Simulation summary

Within RPBE//rev-vdW-DF2, Si$_2$Cl$_6$ on EtCp-covered Co/Si-terminated CoSi(100) (1.9 EtCp per nm²) (1.56 nm² cell) (remark: the same calculation in rev-vdW-DF2 missed its lab check on clean surfaces; an adsorbed state may be short-lived; the clean surface's cell may differ in width) is found to have a change in adsorption energy relative to the clean surface (positive = weaker binding) of 0.52 eV.
H$_2$* on CH$_2$CHCH$_2$-precovered Ru(0001), 2.9 CH$_2$CHCH$_2$ nm⁻² (1.02 nm² cell) was studied in r²SCAN+rVV10//rev-vdW-DF2 (remark: the same calculation in rev-vdW-DF2 missed its lab check on clean surfaces; it may split as it lands), where its change in adsorption energy relative to the clean surface (positive = weaker binding) equals 0.09 eV.
Within RPBE//rev-vdW-DF2, Rh(acac)3 adsorbed on Rh(211) precovered with 5.6 NH per nm² (1.78 nm² cell, acac: acetylacetonate) (remark: the same calculation in rev-vdW-DF2 missed its lab check on clean surfaces; it binds differently on the clean surface) is found to have a change in adsorption energy relative to the clean surface (positive = weaker binding) of 0.28 eV.
Within r²SCAN+rVV10//rev-vdW-DF2, CH$_2$CH$_2$I adsorbed on the MeCp-precovered Ir(111) surface (1.9 MeCp/nm²) (1.61 nm² cell) (remark: the same calculation in rev-vdW-DF2 missed its lab check on clean surfaces; the clean surface's cell may differ in width) is found to have a change in adsorption energy relative to the clean surface (positive = weaker binding) of 0.30 eV.
Within optB88-vdW//rev-vdW-DF2, Si$_2$Cl$_6$* on Si-terminated Mo$_3$Si(110) precovered by CO* at 3.0 nm⁻² (1.35 nm² cell) (remark: the same calculation in rev-vdW-DF2 missed its lab check on clean surfaces; it binds differently on the clean surface) is found to have a change in adsorption energy relative to the clean surface (positive = weaker binding) of -0.11 eV.
Within RPBE//rev-vdW-DF2, MoH2Cp2 adsorbed on Mo(321) precovered with 10.8 NH per nm² (1.67 nm² cell) (remark: the same calculation in rev-vdW-DF2 missed its lab check on clean surfaces; a pose with a barely broken bond is lower; an adsorbed state may be short-lived; an adsorbate's ring lies on the surface, and has nearly left its metal; it may split as it lands; it binds differently on the clean surface) is found to have a change in adsorption energy relative to the clean surface (positive = weaker binding) of 2.39 eV.
Within RPBE//rev-vdW-DF2, MoH2Cp2 adsorbed on Si-terminated tetragonal MoSi2(112) precovered with 4.8 I per nm² (1.65 nm² cell) (remark: the same calculation in rev-vdW-DF2 missed its lab check on clean surfaces; the surface itself rearranges; the layer rearranges into a higher form than its reference, and a lower one may exist; an adsorbed state may be short-lived) is found to have a change in adsorption energy relative to the clean surface (positive = weaker binding) of 1.94 eV.
a TaF$_5$ adsorbate on Si-terminated TaSi$_2$(10$\bar{1}$2) bearing 13.8 H atoms nm⁻² (1.53 nm² cell) was studied in rev-vdW-DF2 (remark: this method missed its lab check on clean surfaces; it binds differently on the clean surface), where its change in adsorption energy relative to the clean surface (positive = weaker binding) equals 0.14 eV.